gas-phase dissociative electron attachment e⁻ + YCl2(NMe2) → YCl2 + NMe2⁻
functional: PBE0-D3(BJ)//ωB97X-D3(BJ)
remark: not checked against measurements
0 K thermochemical limit for the reaction: 3.27 eV

clean (100) surface of copper, surface Cu atom (bonded to 8 Cu, and to 2 Si of the adsorbate; 0.1 Å above the adsorbate-free surface's top heavy atom) beside reacted Si2H6 (split into 2 × SiH3 (on Cu)), coverage 0.99 per nm²
functional: r2SCAN on r2SCAN+rVV10 geometries
remark: other products may be lower
ground-state QTAIM charge of Cu: -0.07 e
QTAIM charge of Cu in the presence of the core hole, including the hole's charge: 0.45 e

chlorinated monoclinic HfO2(-111) with 2.3 terminal and 6.9 bridging Cl per nm², recoil ejection of HfCl from the surface, kick along the outward normal to the group HfCl as a whole with ligands that it shared with its neighbours, which has 6 Hf-O, 1 Hf-Cl and 1 Cl-Hf bonds to the surface and whose Hf lies 2.88 Å below the highest atom, 1.31 nm² cell at 0 K
functional: r2SCAN molecular dynamics
remark: not checked against measurements; may be off, as the trajectory didn't conserve energy well
estimated kinetic energy of outward center-of-mass motion of escaped HfCl3O for a recoil of 15.58 eV: 0.00 eV

Nb (space group Im-3m), freestanding (110) thin film (t = 1.17 nm), 5 atomic layers, with 6.4 N atoms/nm² adsorbed in an ordered layer on the top face
functional: RPBE on rescaled r2SCAN geometries
remark: functionals differ widely on its moments
density of states at the Fermi energy per conductor atom: 1.32 states/(eV atom)